Computed values

Crystal & Space group & System & Theory & Remark & Result \\
\hline
O diffusion along the Σ11 (113)[1-10] symmetric tilt grain boundary in bcc Mo & - & - & r2SCAN & this method missed its lab check & relative energy of substitutional O, referenced to the most stable O state there 0.64 eV; E(O_i) − E(most stable O state there) 0.00 eV \\
an antiparallel bilayer of CaI2 sliding from AbC AcB to AbC BaC stacking & - & sites lettered from the bottom, anions in capitals & r2SCAN+rVV10 & not checked against measurements & change in the electrostatic potential discontinuity, top-side minus bottom-side vacuum 17.1 mV; switchable P_2D (half the absolute change in vertical dipole per area) 0.076 pC/m; layer-layer binding energy 9.43 meV/Å²; sliding energy barrier 15.79 meV per unit cell; interlayer sliding barrier per unit area 0.909 meV/Å²; theoretical shear strength for interlayer slip 180 MPa \\
bare Au(111) & - & ordered monolayer of the carboxylic acid C8H8O2 (R-COOH → RCOO* + ½ H2, R = benzyl), 4.58 molecules per nm², 2 per cell & rev-vdW-DF2 & not checked against measurements; without the herringbone reconstruction & ΔE_rxn per molecule (vs uncoated surface + gas, negative if favourable) -0.11 eV; monolayer formation energy per unit area from the uncoated surface and the gas (negative if favourable) -0.5 eV/nm²; substrate work function before coating 5.48 eV \\
mono-H-terminated Si(100)-(2×1) (one H bonded to each dimer atom) & - & etch step (*Si)Si(OH)3 + H2O(g) + H2O(g) → *SiH + H2O(g) + Si(OH)4(g) (H2O breaking the last Si-Si back bond, with a second H2O as the proton's relay; once the site has reacted with 2 H2O), simulation cell with a 1.18 nm² cross-section parallel to the surface & HSE06-D3(BJ)//r2SCAN+rVV10 & not checked against measurements & ΔEco-ads of the two molecules prior to reaction (negative means binding) -0.98 eV; reaction energy ΔE = E(separated products) − E(separated reactants) -0.88 eV; reaction energy with products still adsorbed, relative to the separated reactants -1.66 eV; total desorption energy of both volatile products 0.78 eV \\
gaseous ScEt2(NH2) & - & name: amidodiethylscandium & binary-encounter-Bethe (BEB) theory on Hartree-Fock orbitals with an ωB97M-V threshold & not checked against measurements & electron-impact total ionization cross section (TICS) at 70 eV 17.9 Å²; electron-impact total ionization cross section (TICS) at 100 eV 17.4 Å²; electron-impact total ionization cross section (TICS) at 200 eV 13.7 Å²; electron-impact total ionization cross section (TICS) at 500 eV 8.01 Å²; electron-impact total ionization cross section (TICS) at 1000 eV 4.85 Å² \\
Mn-doped Σ9 (114)[1-10] symmetric tilt grain boundary in fcc Ir & - & occupying Ir lattice sites, 3.19 solutes per nm² & LDA & a lower structure may exist & Mn dopant magnetic moment 3.22 μ_B \\
amorphous In-Ga mixed oxide with a molar In-to-Ga ratio of 1:2 & - & O atom (bonded to 3 Ga; 2.91 Å from the defect) at an O vacancy (charge +2; the missing O was bonded to 3 Ga; nearest metals Ga at 2.1 Å, Ga at 2.4 Å, Ga at 2.5 Å, In at 3.2 Å and Ga at 3.3 Å) & LAK on r2SCAN geometries & such values missed their lab check; a learned potential made the glass & ¹⁷O quadrupole coupling constant (C_Q) 4.79 MHz \\
gaseous InOI & - & name: iodooxoindium & binary-encounter-Bethe (BEB) theory on G0W0 levels//ωB97X-D3(BJ) & not checked against measurements & electron-impact total ionization cross section (TICS) at 70 eV 11.1 Å²; electron-impact total ionization cross section (TICS) at 100 eV 10.7 Å²; electron-impact total ionization cross section (TICS) at 200 eV 8.62 Å²; electron-impact total ionization cross section (TICS) at 500 eV 5.19 Å²; electron-impact total ionization cross section (TICS) at 1000 eV 3.19 Å² \\
Na2Si2O5 in the amorphous state & - & one He atom, deepest energy well in a single cell, centered 2.87 Å from the closest atom of the undisturbed matrix, with a closest contact of 2.87 Å between He and Na & rev-vdW-DF2 on r2SCAN+rVV10 geometries & not checked against measurements; a learned potential made the glass & binding energy of the dissolved species in the host (free gas as zero, negative if bound) -0.03 eV \\
low quartz (silica) & - & Na(i)-Al(Si) pair, charge -1, spin 1/2, about C1 symmetry, nucleus: Na with 6 O at 2.19 to 2.43 Å, part of the defect, 2.7 Å from the atom with the most spin & HSE06 & this charge is never the stable one & sodium-23 electric quadrupole coupling constant eQV_zz/h -4.09 MHz; asymmetry parameter of the electric-field-gradient (EFG) tensor 0.65; ∫(ρ↑ − ρ↓) dV over the atom's Voronoi cell 0.003 electrons; s-projected spin magnetization within the atom's PAW sphere 0.001 electrons \\
reaction Rh(CH2CHCHCH2)(Cp)* + O* → Rh(Cp)* + CH2CHCH(CH2)O* on Rh(100) & - & - & harmonic transition-state theory on rev-vdW-DF2 & this method missed its lab check on barriers; the saddle is only one stage's, and another may be higher; a lower path, on which other bonds change too, may exist; DFT didn't follow the whole path & log10 of the reverse reaction rate per site in s⁻¹ at unit coverages and 300 °C -6.3 \\
gas-phase reaction Al(CH3)3 + PH3 → Al(CH3)2(PH2) + CH4 & - & - & transition-state theory with Eckart tunneling on PW6B95-D3(BJ)//ωB97X-D3(BJ) & the same calculation in ωB97M-V missed its lab check on rates & log10 k at 100 °C (high-pressure limit, k in cm³ molecule⁻¹ s⁻¹) -24.5; log10 k at 200 °C (high-pressure limit, k in cm³ molecule⁻¹ s⁻¹) -22.2; log10 k at 300 °C (high-pressure limit, k in cm³ molecule⁻¹ s⁻¹) -20.6; log10 k at 400 °C (high-pressure limit, k in cm³ molecule⁻¹ s⁻¹) -19.4 \\
ordered Hf0.5Zr0.5O2 & Pc & Au(Hf) center, polar orthorhombic phase, Hf and Zr in alternate (001) planes, charge -2, spin 1/2, about C1 symmetry, nucleus: O with 1 Hf at 2.14 Å, 2 Zr at 2.15 to 2.23 Å and 1 Au at 2.24 Å, 2.24 Å from the atom with the most spin & r2SCAN on HSE06 geometries & in a test radical the isotropic part was over 25% off the all-electron value & a_iso(¹⁷O) -56.4 MHz; axial component of the ¹⁷O hyperfine tensor, (A∥ − A_iso)/2 -15.2 MHz \\
otherwise adsorbate-free InP(110) surface & - & reaction AsH3(g) + Cl* → AsH2* + HCl(g) (exchange with a surface group; the molecule's H atom bonds to the surface group's Cl atom, and the rest of the molecule stays on the surface) at a surface In atom, adjacent P-H group, surface supercell of 1.47 nm² & r2SCAN+rVV10 & not checked against measurements; the barrier may be largely the molecule's release from another site; the saddle may be that of another motion & activation energy with respect to the adsorbed reactant 1.24 eV; transition state energy with respect to the isolated reactants 0.37 eV; reverse activation barrier measured from the adsorbed final state 0.01 eV; energetic span δE, max(Ej − Ei) with state j after state i, desorption included 1.65 eV \\
bulk BP (F-43m) in which Se substitutes for 3.12% of the P (N_Se = 1.3×10²¹ cm⁻³) & - & without spin-orbit coupling, periodic arrangement of neutral dopant atoms, undoped bulk r2SCAN cell dimensions & r2SCAN & not checked against measurements & Fermi velocity relative to that of the undoped band, corrected for supercell zone folding 0.96; unfolded spectral weight at the Fermi level 88 %; projection of the band onto Se atoms at the Fermi surface 4.7 %; projection of the pristine host band onto the atom the dopant replaces, at the Fermi surface 1.9 % \\
borophosphosilicate glass with a 3:2:14 molar ratio of boron to phosphorus to silicon (model composition Si28B6P4O75) & - & reaction P=O + HCl → P(Cl)-OH of one molecule with one P=O bond, for one 1.45 Å P=O bond chosen for a low-energy transition state, attacked P bonded to 4 O, double-bonded O to 1 P & transition-state theory on r2SCAN+rVV10 & not checked against measurements; the glass is a bond-switching model; may be several orders of magnitude too high; the highest of 2 saddles; no tunnelling or back reaction & log10 of the rate constant in s⁻¹ from the pre-reaction complex at 25 °C -6.2; common logarithm of the rate per bond in s⁻¹ at sorption equilibrium with 1 bar of gas at 25 °C -6.2 \\
O2 adsorbed on the clean adatom–rest-atom reconstructed Ge(111)-(2×2) surface & - & coverage 0.60 per nm², reacted: 2 of its O on 1 Ge, inserted into a surface bond, and in the surface 1 Ge-Ge bond opened & r2SCAN+rVV10 & this method missed its lab check; other products may be lower & adsorption energy with surface reaction, referenced to the gas-phase molecule (exothermic negative) -2.06 eV \\
Nb6 cluster on freestanding monolayer MoS2 with one in 16 top S atoms missing & - & lowest-energy structure found, unreacted with the surface & r2SCAN+rVV10 & this method missed its lab check; each separated part has a vacancy of its own; rests on an intact structure that is metastable against reacting with the surface & per-atom dissociation energy of the supported cluster into isolated adatoms -0.53 eV; energy cost of splitting off one atom as an isolated adatom 0.15 eV; fragmentation energy into adsorbed clusters of 4 and 2 atoms 0.41 eV; fragmentation energy into adsorbed clusters of 3 and 3 atoms 1.45 eV \\
cobalt disilicide & Fm-3m & Al randomly substituted for Si, c = 2.9/100 per lattice site, or 4% relative to Si sites only & PBEsol & - & electronic density of states at the Fermi energy, N(EF) 0.37 states/(eV atom) \\
substitutional N on an O site near the amorphous HfO2/amorphous InGaZn4O7 interface & - & 6.5 Å from interface 2 in a-InGaZn4O7, coordinated by 1 Ga, 1 In and 2 Zn & HISS & one site in one model; a metastable level in HSE06; the same calculation in HSE06 missed its lab check & thermodynamic charge-state transition energy (0/-1) measured from the valence band top of amorphous InGaZn4O7 2.06 eV \\
the reactant complex of the gas-phase ligand exchange WOF4 + Al(CH3)2Cl → WOClF3 + Al(CH3)2F & - & singlet & ωB97X-V & - & length of the W–F bond that is cleaved in the reaction 1.85 Å; Mayer bond order for the tungsten–fluorine bond that undergoes cleavage in the reaction 1.07; length of the Al–Cl bond that is cleaved in the reaction 2.36 Å; Mayer bond order for the aluminum–chlorine bond that undergoes cleavage in the reaction 0.52; W-Cl internuclear distance for the bond formed in going from reactants to products 2.51 Å; Mayer bond order of the W–Cl bond formed in the reaction 0.65 \\
MgZnO2 (Pmc2₁) with Al replacing 3.12% of the Mg atoms, a dopant density of 6.6×10²⁰ cm⁻³ & - & ordered alloy, neutral dopants in a periodic supercell, undoped r2SCAN lattice parameters, without SOC & r2SCAN & the same calculation in HSE06 missed its lab check & EF relative to the VB edge 3.363 eV; energy upshift ΔE of the fundamental absorption edge 0.712 eV; optical effective mass of the conduction electrons 0.440 m_0; unscreened Drude plasma energy 1.44 eV \\
Nb3Al & Pm-3n & randomly placed Al atoms on Nb sites, 6.2 per 100 lattice sites, or 8% of the Nb sites, atoms at rest, averaged over directions & r2SCAN + Kubo-Greenwood on PBEsol geometries & - & residual resistivity ρ0 76.4 μΩ-cm; residual resistivity per unit defect concentration 12 μΩ cm per % of sites \\
hafnium silicate & I41/amd & Cu(Hf) center, charge 0, spin 3/2, about Cs symmetry, nucleus: Cu with 6 O at 1.98 to 2.18 Å, part of the defect and with the most spin & DD-PBE0 on HSE06 geometries & transition-metal guests' couplings missed their lab check; a lower, rearranged state exists; the ground state is unsure; much of the isotropic part may be the PAW potential's error; the orbital term is left out, and may be large & ⁶³Cu isotropic hyperfine constant -185 MHz \\
F on O's site in amorphous In-Ga oxide (In:Ga = 1:1) & - & at an O site originally bonded to Ga at 1.84 Å, Ga at 1.85 Å, In at 2.18 Å & HSE06 (relaxed in HSE06) & a learned potential made the glass; not checked against measurements; one site in one model & Fermi level, counted upwards from the conduction band minimum, at which the ion takes two electrons and parts into a neutral O vacancy and a distant ion (charge +1) 0.41 eV \\
near-interface V_Si in the HfO2/SiO2/Si(110) gate stack & - & 6.5 Å into the Si from interface 4, the lower (110) face of Si against SiO2, at a site bonded to 4 Si & HSE06 & one site in one model & net spin moment of the cell at charge -2 0.00 μ_B; nearest Si–Si spacing across the vacancy for q = -2 2.46 Å \\
MoCl4 adsorbed on the Si-terminated Mo3Si(110) surface precovered with 8.9 Si atoms/nm² & - & 1.35 nm² of surface per periodic cell & optB88-vdW//rev-vdW-DF2 & the same calculation in rev-vdW-DF2 missed its lab check on clean surfaces & adsorption energy E_ads (negative = bound) -2.13 eV \\
M-phase (P21/c) Hf0.5Zr0.5O2 (-111) film with 6 layers of metal ions and vacuum on both sides & - & Hf/Zr alternate-plane ordering, clean, 2 Ga-for-Hf substitution and 1 V_O per 44 Å² surface unit cell, dopants in the subsurface cation plane (second from the surface) & r2SCAN on r2SCAN+rVV10 geometries & the same calculation in r2SCAN+rVV10 missed its lab check; includes a move of the O vacancy to the surface & energy change on moving Ga from the film's middle to the site, negative if favorable -0.254 eV per Ga \\
corundum (aluminum oxide) & - & La(Al)-Hf(Al) pair, charge 0, spin 1/2, about C3 symmetry, nucleus: Al with 6 O at 1.84 to 2.01 Å, 3.57 Å from the atom with the most spin, mean of 3 alike & PBEsol on HSE06 geometries & - & quadrupole coupling constant CQ(²⁷Al) -3.76 MHz; ∫(ρ↑ − ρ↓) dV over the atom's Voronoi cell 0.001 electrons \\
bare, unpassivated (101) surface of the anatase polymorph of TiO2 & - & C atom (bonded to 3 H and C) of intact adsorbed EtCOOH, surface coverage 0.86 nm⁻² & r2SCAN on r2SCAN+rVV10 geometries & - & Bader charge on C in the ground state 0.08 e; Bader charge of C with the core hole (hole charge included) -1.09 e; adsorbate's uptake of Bader electrons in response to core ionisation (overstates the charge transfer) 0.09 \\
amorphous In-Ga mixed oxide with a molar In-to-Ga ratio of 1:5 & - & In atom (with a share of the trapped electrons; neighbours O at 2.15, 2.17, 2.19 and 2.44 Å; H at 1.89 Å; nearest metal Ga at 2.66 Å; 1.74 Å from the defect) at an O vacancy holding one H (charge -1; as H on metal; the missing O was bonded to 1 In and 2 Ga; nearest metals Ga at 1.6 Å, In at 1.7 Å, Ga at 2.2 Å, Ga at 3.3 Å and In at 3.4 Å) & r2SCAN & a learned potential made the glass; metals trap two of the electrons, and in HSE06 such forms are almost never as stable as charge +1; includes a lasting rearrangement of the glass & increase in s-electron count within the atomic sphere relative to the same atom without the defect 0.07 \\
monoclinic zirconium dioxide & P21/c & Sn(Zr) center, charge -1, spin 1/2, about C1 symmetry, nucleus: Sn with 6 O at 2.07 to 2.37 Å, part of the defect and with the most spin & PBEsol on HSE06 geometries & this charge is never the stable one & ∫(ρ↑ − ρ↓) dV over the atom's Voronoi cell 0.335 electrons \\